At the DFT-r2SCAN level, a near-interfacial C DB (three back bonds to Si) with added F in model 3 of a stack of SiO2 on {0001}-oriented 4H-SiC (d = 0.9 Å into 4H-SiC, interface 2: SiO2/C-face 4H-SiC(000-1)) (remark: one site in one model; the site was built around H, so may be tight; a lower structure may be missing; not checked against measurements) shows a binding energy E_b referenced to an isolated F atom, positive for a bound state, with the defect charge unchanged at 0 of 3.94 eV, a BE vs. free F atom (E_F at 4H-SiC VB edge, positive = bound) of 3.94 eV and a binding energy with respect to free atomic fluorine for a mid-gap Fermi level in 4H-SiC (positive means favourable) of 3.94 eV.
According to DFT-HSE06, an O vacancy with added F near the interface of amorphous Al2O3 on amorphous InGaZnO4 (2.5 Å into the amorphous InGaZnO4 from interface 2) (remark: one site in one model; a nearby site is lower; a lower state of another sort isn't counted; not checked against measurements) has a binding energy E_b referenced to an isolated F atom, positive for a bound state, with the defect charge unchanged at +1 of 5.89 eV.
At the DFT-r2SCAN level, a vacant O site with fluorine introduced, located close to where amorphous Al2O3 meets the (001) face of bixbyite In2O3 (in bixbyite In2O3, 4.7 Å from interface 1) (remark: one site in one model; not checked against measurements) shows a binding energy E_b referenced to an isolated F atom, positive for a bound state, with the defect charge unchanged at +1 of 6.03 eV, a BE w.r.t. free F atom (E_F at bixbyite In2O3 VB edge, positive = bound) of 4.28 eV, an E_bind(F) (isolated-atom reference, exothermic positive, E_F at midgap of bixbyite In2O3) of 5.11 eV and a F binding energy relative to the gas-phase atom (positive when bound, electron chemical potential at the CBM of bixbyite In2O3) of 5.95 eV.
At the DFT-HSE06 level, a Si dangling bond (backed by two O and one Si) with added F near the interface of SiO2 on Si0.75Ge0.25(110) strained to Si (1.4 Å into the amorphous SiO2 from interface 1) (remark: one site in one model; the site was built around H, so may be tight; a lower structure may be missing; not checked against measurements) shows a binding energy E_b referenced to an isolated F atom, positive for a bound state, with the defect charge unchanged at 0 of 6.52 eV, a binding energy (BE) relative to gas-phase atomic F (E_F − E_VBM = 0 in Si0.75Ge0.25, positive means bound) of 6.17 eV, a F binding energy E_b (free-atom reference, positive if bound, E_F at Si0.75Ge0.25 midgap) of 6.52 eV and a F binding energy E_b (free-atom reference, positive if bound, E_F at the Si0.75Ge0.25 CBM) of 6.52 eV.
According to DFT-r2SCAN, C on O's site with added F near the interface of amorphous SiO2 on amorphous InGaZnO4 (model 2) (2.0 Å into the amorphous InGaZnO4 from interface 1) (remark: one site in one model; includes a wider rearrangement of the stack; an unsure charge correction; not checked against measurements) has a binding energy E_b referenced to an isolated F atom, positive for a bound state, with the defect charge unchanged at +3 of 4.32 eV, a F binding energy with E_F at the valence band edge of a-InGaZnO4 (free-atom reference, positive = bound) of 2.30 eV, an E_b(F) at E_F = midgap of a-InGaZnO4 (vs. free F atom, E_b > 0 means bound) of 3.06 eV and a F binding energy with E_F at the conduction band edge of a-InGaZnO4 (free-atom reference, positive = bound) of 3.81 eV.
According to DFT-r2SCAN, a silicon dangling bond with three silicon neighbors after fluorine addition, close to the interface of SiO2 with Si(001) (at a depth of 0.8 Å in the Si from interface 2) (remark: one site in one model; the site was built around H, so may be tight; a lower structure may be missing; not checked against measurements) has a binding energy E_b referenced to an isolated F atom, positive for a bound state, with the defect charge unchanged at 0 of 5.68 eV, a F binding energy with respect to the isolated atom, Fermi energy at the valence-band edge of Si (positive if binding is favourable) of 5.68 eV, an energy required to remove F as a free atom with E_F at the center of the Si bandgap of 5.68 eV and an E_bind (isolated F atom reference, E_F = E_CBM(Si), > 0 if bound) of 5.49 eV.
According to DFT-r2SCAN, O vacancy with added F near the amorphous Al2O3/amorphous InGaZn4O7 interface (depth in a-InGaZn4O7 = 1.0 Å, relative to interface 1) (remark: one site in one model; not checked against measurements) has a binding energy E_b referenced to an isolated F atom, positive for a bound state, with the defect charge unchanged at +1 of 6.50 eV.
At the HISS level, O vacancy with added F near the amorphous HfO2/amorphous InGa3Zn2O8 interface (depth in a-HfO2 = 0.2 Å, relative to interface 1) (remark: one site in one model; includes a wider rearrangement of the stack; a lower structure may be missing; not checked against measurements) shows a F binding energy with E_F at the valence band edge of a-InGa3Zn2O8 (free-atom reference, positive = bound) of 1.09 eV, an E_b(F) at E_F = midgap of a-InGa3Zn2O8 (vs. free F atom, E_b > 0 means bound) of 3.00 eV and a F binding energy with E_F at the conduction band edge of a-InGa3Zn2O8 (free-atom reference, positive = bound) of 4.90 eV.
At the HISS level, a Ge dangling bond (backed by two Si and one Ge) with added F near the interface of SiO2 on relaxed Si0.25Ge0.75(001) (in the Si0.25Ge0.75, 1.4 Å away from interface 1) (remark: one site in one model; the site was built around H, so may be tight; a lower structure may be missing; not checked against measurements) shows a binding energy E_b referenced to an isolated F atom, positive for a bound state, with the defect charge unchanged at 0 of 4.66 eV, a binding energy (BE) relative to gas-phase atomic F (E_F − E_VBM = 0 in Si0.25Ge0.75, positive means bound) of 4.61 eV, a F binding energy E_b (free-atom reference, positive if bound, E_F at Si0.25Ge0.75 midgap) of 4.66 eV and a F binding energy E_b (free-atom reference, positive if bound, E_F at the Si0.25Ge0.75 CBM) of 4.33 eV.
At the DFT-HSE06 level, an O vacancy with added F near the interface of amorphous Al2O3 on amorphous In3GaZn2O8 (2.2 Å into the amorphous Al2O3 from interface 1) (remark: one site in one model; not checked against measurements) shows a binding energy E_b referenced to an isolated F atom, positive for a bound state, with the defect charge unchanged at +1 of 6.61 eV.
According to DFT-HSE06, an O vacancy with added F near the interface of Al2O3 on GaN(0001) (0.8 Å into amorphous Al2O3 from interface 1 (Ga face, (0001), of GaN)) (remark: one site in one model; a lower structure may be missing; not checked against measurements) has a binding energy (BE) relative to gas-phase atomic F (E_F − E_VBM = 0 in GaN, positive means bound) of 4.24 eV and a F binding energy E_b (free-atom reference, positive if bound, E_F at GaN midgap) of 5.84 eV.
At the HISS level, a Si dangling bond (backed by three Si) with added F near the interface of Al2O3 on Si(001) (0.6 Å into the Si from interface 2, the lower (001) face of Si against Al2O3) (remark: one site in one model; the site was built around H, so may be tight; a lower structure may be missing; not checked against measurements) shows a binding energy E_b referenced to an isolated F atom, positive for a bound state, with the defect charge unchanged at 0 of 5.87 eV, a F binding energy with respect to the isolated atom, Fermi energy at the valence-band edge of Si (positive if binding is favourable) of 5.74 eV, an energy required to remove F as a free atom with E_F at the center of the Si bandgap of 5.87 eV and an E_bind (isolated F atom reference, E_F = E_CBM(Si), > 0 if bound) of 5.57 eV.
According to DFT-HSE06, O vacancy with added F near the amorphous HfO2/amorphous In2O3 interface (depth in a-In2O3 = 6.5 Å, relative to interface 1) (remark: one site in one model; not checked against measurements) has a binding energy E_b referenced to an isolated F atom, positive for a bound state, with the defect charge unchanged at +1 of 5.66 eV.
At the DFT-r2SCAN level, a Ge dangling bond (backed by three O) with added F near the interface of nitrided GeO2 on Ge(001) (depth in a-GeO2 = 5.1 Å, relative to interface 1) (remark: one site in one model; the site was built around H, so may be tight; a lower structure may be missing; not checked against measurements) shows a binding energy E_b referenced to an isolated F atom, positive for a bound state, with the defect charge unchanged at 0 of 5.38 eV and an E_bind (isolated F atom reference, E_F = E_CBM(Ge), > 0 if bound) of 5.27 eV.
According to DFT-r2SCAN, O vacancy with added F near the amorphous HfO2/amorphous InGaZnO4 interface (depth in a-HfO2 = 0.0 Å, relative to interface 1) (remark: one site in one model; includes a wider rearrangement of the stack; a lower structure may be missing; not checked against measurements) has a F binding energy with E_F at the valence band edge of a-InGaZnO4 (free-atom reference, positive = bound) of 2.99 eV, an E_b(F) at E_F = midgap of a-InGaZnO4 (vs. free F atom, E_b > 0 means bound) of 3.75 eV and a F binding energy with E_F at the conduction band edge of a-InGaZnO4 (free-atom reference, positive = bound) of 4.50 eV.
According to DFT-r2SCAN, O vacancy with added F near the amorphous HfO2/amorphous SiO2 interface (depth in a-HfO2 = 1.2 Å, relative to interface 1) (remark: one site in one model; includes a wider rearrangement of the stack; not checked against measurements) has a binding energy E_b referenced to an isolated F atom, positive for a bound state, with the defect charge unchanged at +1 of 7.03 eV and a F binding energy with E_F at the conduction band edge of a-HfO2 (free-atom reference, positive = bound) of 5.56 eV.
At the DFT-r2SCAN level, a Si dangling bond (backed by two Si and one O) with added F near the interface of HfO2/SiO2 on Si(001) (at a depth of 0.6 Å in Si, measured from interface 1 between its upper (001) face and SiO2) (remark: one site in one model; the site was built around H, so may be tight; a lower structure may be missing; not checked against measurements) shows a binding energy E_b referenced to an isolated F atom, positive for a bound state, with the defect charge unchanged at 0 of 6.14 eV, a F binding energy with respect to the isolated atom, Fermi energy at the valence-band edge of Si (positive if binding is favourable) of 6.03 eV, an energy required to remove F as a free atom with E_F at the center of the Si bandgap of 6.14 eV and an E_bind (isolated F atom reference, E_F = E_CBM(Si), > 0 if bound) of 6.14 eV.
According to HISS, an extra F atom at the dangling bond of a C atom bound to three Si atoms in the vicinity of the Al2O3/4H-SiC(0001) interface (d = 1.1 Å into 4H-SiC, interface 2: Al2O3/C-face 4H-SiC(000-1)) (remark: one site in one model; the site was built around H, so may be tight; a lower structure may be missing; the passivant also bonds to other atoms; not checked against measurements) has a binding energy E_b referenced to an isolated F atom, positive for a bound state, with the defect charge unchanged at 0 of 3.41 eV, a BE vs. free F atom (E_F at 4H-SiC VB edge, positive = bound) of 3.41 eV, a binding energy with respect to free atomic fluorine for a mid-gap Fermi level in 4H-SiC (positive means favourable) of 3.28 eV and an energy released on binding a free F atom with the Fermi level at the bottom of the 4H-SiC conduction band of 1.44 eV.
At the HISS level, a Si dangling bond (backed by one Ge, one O and one Si) with added F near the interface of HfO2/SiO2 on Si0.5Ge0.5(001) strained to Si (0.6 Å into the Si0.5Ge0.5 from interface 1, the upper (001) face of Si0.5Ge0.5 against SiO2) (remark: one site in one model; the site was built around H, so may be tight; a lower structure may be missing; not checked against measurements) shows a binding energy E_b referenced to an isolated F atom, positive for a bound state, with the defect charge unchanged at 0 of 6.11 eV, a binding energy (BE) relative to gas-phase atomic F (E_F − E_VBM = 0 in Si0.5Ge0.5, positive means bound) of 6.06 eV, a F binding energy E_b (free-atom reference, positive if bound, E_F at Si0.5Ge0.5 midgap) of 6.11 eV and a F binding energy E_b (free-atom reference, positive if bound, E_F at the Si0.5Ge0.5 CBM) of 6.11 eV.
According to DFT-r2SCAN, a Si dangling bond (backed by two N and one O) with added F near the interface of Si4O5N2 on Si(001) (depth in a-Si4O5N2 = 1.9 Å, relative to interface 1) (remark: one site in one model; the site was built around H, so may be tight; a lower structure may be missing; not checked against measurements) has a binding energy E_b referenced to an isolated F atom, positive for a bound state, with the defect charge unchanged at 0 of 6.83 eV, a F binding energy with respect to the isolated atom, Fermi energy at the valence-band edge of Si (positive if binding is favourable) of 6.15 eV, an energy required to remove F as a free atom with E_F at the center of the Si bandgap of 6.52 eV and an E_bind (isolated F atom reference, E_F = E_CBM(Si), > 0 if bound) of 6.83 eV.
At the DFT-r2SCAN level, a Si dangling bond (backed by two N and one O) with added F near the interface of Si2N2O on Si(001) (depth in a-Si2N2O = 3.4 Å, relative to interface 2) (remark: one site in one model; the site was built around H, so may be tight; a lower structure may be missing; not checked against measurements) shows a binding energy E_b referenced to an isolated F atom, positive for a bound state, with the defect charge unchanged at 0 of 6.01 eV, a F binding energy with respect to the isolated atom, Fermi energy at the valence-band edge of Si (positive if binding is favourable) of 4.66 eV, an energy required to remove F as a free atom with E_F at the center of the Si bandgap of 5.04 eV and an E_bind (isolated F atom reference, E_F = E_CBM(Si), > 0 if bound) of 5.42 eV.
According to DFT-HSE06, a Ge DB (back bonds: 2 Ge, 1 O) + F near the Al2O3/Ge(001) interface (at a depth of 0.8 Å in Ge, measured from interface 1 between its upper (001) face and Al2O3) (remark: one site in one model; the site was built around H, so may be tight; a lower structure may be missing; the passivant also bonds to other atoms; not checked against measurements) has a binding energy E_b referenced to an isolated F atom, positive for a bound state, with the defect charge unchanged at 0 of 4.94 eV, a F binding energy with respect to the isolated atom, Fermi energy at the valence-band edge of Ge (positive if binding is favourable) of 4.94 eV, an energy required to remove F as a free atom with E_F at the center of the Ge bandgap of 4.71 eV and an E_bind (isolated F atom reference, E_F = E_CBM(Ge), > 0 if bound) of 4.37 eV.
At the HISS level, a Ge dangling bond (backed by three Ge) with added F near the interface of HfO2 on Ge(001) (0.6 Å into the Ge from interface 2, the lower (001) face of Ge against HfO2) (remark: one site in one model; the site was built around H, so may be tight; a lower structure may be missing; the passivant also bonds to other atoms; not checked against measurements) shows a binding energy E_b referenced to an isolated F atom, positive for a bound state, with the defect charge unchanged at 0 of 4.95 eV, a F binding energy with respect to the isolated atom, Fermi energy at the valence-band edge of Ge (positive if binding is favourable) of 4.95 eV, an energy required to remove F as a free atom with E_F at the center of the Ge bandgap of 4.73 eV and an E_bind (isolated F atom reference, E_F = E_CBM(Ge), > 0 if bound) of 4.27 eV.
According to HISS, O vacancy with added F near the amorphous HfO2/amorphous In3GaZn2O8 interface (depth in a-In3GaZn2O8 = 2.9 Å, relative to interface 1) (remark: one site in one model; includes a wider rearrangement of the stack; a lower structure may be missing; not checked against measurements) has a F binding energy with E_F at the valence band edge of a-In3GaZn2O8 (free-atom reference, positive = bound) of 2.26 eV and an E_b(F) at E_F = midgap of a-In3GaZn2O8 (vs. free F atom, E_b > 0 means bound) of 3.85 eV.
According to HISS, an As dangling bond (backed by one As, one Ga and one In) with added F near the interface of Al2O3 on As-terminated In0.5Ga0.5As(001) (site in In0.5Ga0.5As, distance to interface 2 = 1.3 Å, lower (001) face with As termination, next to Al2O3) (remark: one site in one model; the defect moves or rebonds away from this site; the site was built around H, so may be tight; a lower structure may be missing; the passivant doesn't stay bonded at the defect; not checked against measurements) has a binding energy (BE) relative to gas-phase atomic F (E_F − E_VBM = 0 in In0.5Ga0.5As, positive means bound) of 4.08 eV.